Q: What does r2SCAN meta-GGA give for Zr2Al (Cmmm, #65)?
A: The E_form is -0.33 eV/atom.

Task: estimate the DFT (PBE) result for YOsBe (P4/nmm) (no spin).
Answer: density 8.78 g cm⁻³, cohesive energy 5.62 eV/atom and electronic density of states at the Fermi level N(EF) 0.57 per eV per atom